single GaS sheet placed on a single polar sheet of CuBiP<sub>2</sub>S<sub>6</sub>, √3×√3/1×1 supercell, twist angle 30°, polar layer strained to match, its polarization pointing away from GaS, which is on its Cu-free side
functional: rev-vdW-DF2
remark: not checked against measurements; this method probably binds layers somewhat too strongly
interlayer binding energy: 16.13 meV/Å²